Calculated properties

Task: estimate the DFT (PBEsol) result for a neutral Pd self-interstitial (Pd$_{\mathrm{i}}$) in Y-Pt-Pd compound YPt$_{2}$Pd (P4/mmm, tetragonal) (32 atoms per supercell).
Answer: density of states within about 0.4 eV of the Fermi energy 0.564 states/eV per atom

Q: What does HSE06 hybrid DFT give for Zn incorporated on the Al sublattice (Zn$_{\mathrm{Al}}$) (14-fold site) in Ir-Cu-Al compound IrCuAl$_{2}$ (Cmme, orthorhombic) (site fraction 1/24)?
A: The density of states within about 0.4 eV of the Fermi energy is 0.039 states/eV per atom.

Task: estimate the DFT (PBEsol) result for P incorporated on the Se sublattice (P$_{\mathrm{Se}}$) (3-fold site) in a sheet of Ta$_{2}$PtS$_{2}$Se$_{4}$ (12.5% P doping).
Answer: density of states within about 0.4 eV of the Fermi energy 0.254 states/eV per atom

Q: What does r2SCAN meta-GGA give for a neutral Zn vacancy defect (v$_{\mathrm{Zn}}$) in Ca-Zr-Zn compound CaZr$_{2}$Zn$_{6}$ (P6/mmm, hexagonal) (27 atoms per supercell)?
A: The density of states within about 0.4 eV of the Fermi energy is 0.625 states/eV per atom.

Q: What does r²SCAN+SOC give for a neutral Cu antisite on the Pd site (Cu$_{\mathrm{Pd}}$) (site 3 of 3) in Pd-Cu-Ga compound Pd$_{5}$CuGa$_{6}$ (C2/m, monoclinic) (36 atoms per supercell) (remark: doubtful: the average over energy may be far from the value at the Fermi level itself, and can even change the other way)?
A: The density of states within about 0.4 eV of the Fermi energy is 0.278 states/eV per atom.

Q: What does DFT (PBEsol) give for Hg incorporated on the Ga sublattice (Hg$_{\mathrm{Ga}}$) in Hf-Ti-Ga compound HfTi$_{2}$Ga$_{2}$ (P4/mbm, tetragonal) (25% Hg doping)?
A: The density of states within about 0.4 eV of the Fermi energy is 1.045 states/eV per atom.

Task: estimate the DFT (PBEsol) result for a neutral Ca antisite on the Au site (Ca$_{\mathrm{Au}}$) (3-fold site) in Ca-Au-Sn compound Ca$_{2}$Au$_{3}$Sn$_{2}$ (C2/m, monoclinic) (42 atoms per supercell).
Answer: density of states within about 0.4 eV of the Fermi energy 0.336 states/eV per atom

Task: estimate the TM result for Ti6CuGa2 (P-62m).
Answer: density of states within about 0.4 eV of the Fermi energy 1.121 states/eV per atom

Q: What does DFT-LDA give for the Fe-Co-Al compound Fe$_{3}$Co$_{4}$Al (P4/mmm, tetragonal)?
A: The density of states within about 0.4 eV of the Fermi energy is 0.875 states/eV per atom, the spin polarization around the Fermi energy is -53.66 % and the largest on-site spin moment is 2.595 Bohr magnetons.

Task: estimate the r2SCAN meta-GGA result for La$_{2}$BiO$_{2}$ (lanthanum bismuth oxide) (I4/mmm, tetragonal).
Answer: density of states within about 0.4 eV of the Fermi energy 0.158 states/eV per atom

Task: estimate the HSE06 hybrid DFT result for a neutral N interstitial in Ag2GaAl6 (C2/m) (27-atom cell).
Answer: density of states within about 0.4 eV of the Fermi energy 0.320 states/eV per atom

Task: estimate the r²SCAN+SOC result for a neutral W vacancy in V3W (Fm-3m) (32-atom cell).
Answer: density of states within about 0.4 eV of the Fermi energy 1.294 states/eV per atom

Task: estimate the DFT-LDA result for Sc$_{2}$VIr$_{5}$B$_{2}$ (scandium vanadium iridium boride) (P4/mbm, tetragonal).
Answer: density of states within about 0.4 eV of the Fermi energy 0.617 states/eV per atom, spin polarization around the Fermi energy 17.17 % and largest on-site spin moment 0.583 Bohr magnetons

Q: What does HISS give for Hf incorporated on the Ta sublattice (Hf$_{\mathrm{Ta}}$) (next to 8 Ta) in Ta-Mo compound Ta$_{7}$Mo (C2/m, monoclinic) (site fraction 1/28)?
A: The density of states within about 0.4 eV of the Fermi energy is 0.864 states/eV per atom.

Q: What does r²SCAN+SOC give for Ta incorporated on the Mo sublattice (Ta$_{\mathrm{Mo}}$) in Ti-Mo-Fe compound Ti$_{6}$MoFe (I4/mmm, tetragonal) (site fraction 1/4)?
A: The density of states within about 0.4 eV of the Fermi energy is 1.359 states/eV per atom.

Q: What does HSE06 hybrid DFT give for Hf incorporated on the Zr sublattice (Hf$_{\mathrm{Zr}}$) (site 1 of 2) in Zr$_{3}$TiN$_{4}$ (zirconium titanium nitride) (I4/mmm, tetragonal) (16.7% Hf doping)?
A: The density of states within about 0.4 eV of the Fermi energy is 0.298 states/eV per atom.

Task: estimate the DFT (PBEsol) result for a neutral Au vacancy in BaMgAuZn (R3m) (32-atom cell).
Answer: density of states within about 0.4 eV of the Fermi energy 0.617 states/eV per atom

Q: What does OFR2 give for a neutral La self-interstitial (La$_{\mathrm{i}}$) in La$_{8}$As$_{5}$S$_{3}$ (R$\bar{3}$m, rhombohedral) (32 atoms per supercell)?
A: The density of states within about 0.4 eV of the Fermi energy is 0.430 states/eV per atom.

Task: estimate the optB88-vdW result for As incorporated on the Fe sublattice (As$_{\mathrm{Fe}}$) (site 2 of 2) in hexagonal FeBaO$_{3}$ (site fraction 1/6).
Answer: density of states within about 0.4 eV of the Fermi energy 0.218 states/eV per atom, spin polarization around the Fermi energy -86.73 %, net spin magnetization integrated over the cell 17 Bohr magnetons and largest on-site spin moment 3.724 Bohr magnetons

Task: estimate the v2-sregTM result for As incorporated on the P sublattice (As$_{\mathrm{P}}$) in CaRuFeP$_{2}$ (calcium ruthenium iron phosphide) (I$\bar{4}$m2, tetragonal) (site fraction 1/10).
Answer: density of states within about 0.4 eV of the Fermi energy 0.419 states/eV per atom

Q: What does MS-B86bl give for In incorporated on the Sn sublattice (In$_{\mathrm{Sn}}$) (9-fold site) in La-Rh-Sn compound LaRh$_{6}$Sn$_{4}$ (P$\bar{6}$m2, hexagonal) (site fraction 1/12)?
A: The density of states within about 0.4 eV of the Fermi energy is 0.501 states/eV per atom.

Q: What does TASK give for a neutral Al vacancy defect (v$_{\mathrm{Al}}$) in Ba-Pd-Cu-Al compound Ba$_{2}$PdCuAl$_{6}$ (R$\bar{3}$m, rhombohedral) (40 atoms per supercell)?
A: The density of states within about 0.4 eV of the Fermi energy is 0.257 states/eV per atom.

Task: estimate the HSE06 hybrid DFT result for Mo$_{5}$Nb$_{3}$CN$_{7}$ (Pm, monoclinic).
Answer: density of states within about 0.4 eV of the Fermi energy 0.230 states/eV per atom

Task: estimate the r²SCAN+SOC result for S substituting for Se (next to 6 Sn) in Ag4Sn2Se5 (P-1) (1 in 15).
Answer: density of states within about 0.4 eV of the Fermi energy 0.463 states/eV per atom

Q: What does SG4 give for Ag5CuSn2 (Fmm2)?
A: The density of states within about 0.4 eV of the Fermi energy is 0.275 states/eV per atom.

Task: estimate the r2SCAN meta-GGA result for a neutral Pt-on-Cu antisite (next to 3 Al, 6 Cu and 3 Pt) in PtCu3Al (R3m) (35-atom cell).
Answer: density of states within about 0.4 eV of the Fermi energy 0.376 states/eV per atom

Q: What does AM05 give for La$_{2}$YRh$_{4}$Sb$_{3}$ (lanthanum yttrium rhodium antimonide) (P$\bar{4}$m2, tetragonal)?
A: The density of states within about 0.4 eV of the Fermi energy is 0.740 states/eV per atom.

Q: What does optB86b-vdW give for As incorporated on the P sublattice (As$_{\mathrm{P}}$) (next to 2 Pd and 2 Si) in PdSi$_{2}$P$_{3}$ (Imm2, orthorhombic) (site fraction 1/15)?
A: The density of states within about 0.4 eV of the Fermi energy is 0.152 states/eV per atom.

Q: What does r²SCAN+SOC give for a neutral Hf antisite on the Bi site (Hf$_{\mathrm{Bi}}$) in Hf-Ga-Bi compound Hf$_{6}$GaBi$_{2}$ (P$\bar{6}$2m, hexagonal) (27 atoms per supercell)?
A: The density of states within about 0.4 eV of the Fermi energy is 0.564 states/eV per atom.

Q: What does DFT (PBEsol) give for Ag incorporated on the Ir sublattice (Ag$_{\mathrm{Ir}}$) (13-fold site) in Hf-Ir-Al compound HfIr$_{5}$Al$_{4}$ (P4/mmm, tetragonal) (site fraction 1/20)?
A: The density of states within about 0.4 eV of the Fermi energy is 0.232 states/eV per atom.

Task: estimate the DFT (PBEsol) result for Ni$_{3}$Cr$_{3}$C$_{2}$N$_{2}$ (Cm, monoclinic).
Answer: density of states within about 0.4 eV of the Fermi energy 0.771 states/eV per atom, spin polarization around the Fermi energy 0.04 % and largest on-site spin moment 0.501 Bohr magnetons

Q: What does r²SCAN-L give for a neutral C interstitial (C$_{\mathrm{i}}$) in Pd-Au-In compound Pd$_{2}$AuIn (P4/mmm, tetragonal) (32 atoms per supercell)?
A: The density of states within about 0.4 eV of the Fermi energy is 0.336 states/eV per atom.